Simulation summary

Crystal & System & Method & Remark & Result \\
\hline
fluorinated monoclinic HfO$_{2}$(-111) surface with 18.3 F atoms per nm² & one impact of a neutral 50 eV Xe atom, incidence along the surface normal, impact parameter 1.14 Å with respect to F at height 1.0 Å and 1.30 Å with respect to Hf at depth 0.5 Å, surface temperature 0 K, depth counted downward from the top host atom & r2SCAN molecular dynamics & one trajectory, not a mean & gain in potential energy (at 412.5 fs) 18.36 eV; gain in potential energy (at 454.5 fs) 17.26 eV \\
β-Si$_{3}$N$_{4}$(0001) surface with 6.0 NH$_{2}$/nm² and 6.0 NH/nm² & recoil ejection of N from the surface, PKA: N with 3 N–Si bonds to the surface, depth from topmost atom: 2.10 Å, E$_{PKA}$ = 13.11 eV, direction: outward normal, cell: 1.50 nm², temperature: 0 K, one trajectory & r2SCAN molecular dynamics & - & gain in potential energy (at 136.35 fs) 11.27 eV; gain in potential energy (at 167.79 fs) 11.03 eV; gain in potential energy (at 197.65 fs) 10.78 eV \\
initially bare Mo(110), then modified (added H: 7.2 per nm²) & recoil ejection of Mo from the surface, kick along the outward normal to the Mo atom, which has 10 Mo-Mo and 2 Mo-H bonds to the surface and lies 1.11 Å below the highest atom, 0.84 nm² cell at 0 K, one trajectory after a recoil of 8.211 eV & r2SCAN molecular dynamics & - & gain in potential energy (at 13.99 fs) 0.99 eV; gain in potential energy (at 27.19 fs) 2.12 eV; gain in potential energy (at 42.59 fs) 3.28 eV; gain in potential energy (at 60.19 fs) 4.54 eV; gain in potential energy (at 79.99 fs) 5.69 eV; gain in potential energy (at 106.39 fs) 6.69 eV \\
Si(100)-(2×1), with one OH and one H on each dimer, and every OH on the same side of the row, then modified (OH replaced by F: 0.8 per nm²) & recoil ejection of SiF from the surface, kick along the outward normal to the group SiF as a whole, which has 3 Si-Si bonds to the surface and whose Si lies 2.11 Å below the highest atom, 1.18 nm² cell at 0 K, one trajectory after a recoil of 8.701 eV & r2SCAN molecular dynamics & - & gain in potential energy (at 101.8 fs) 6.80 eV; gain in potential energy (at 128.8 fs) 7.02 eV \\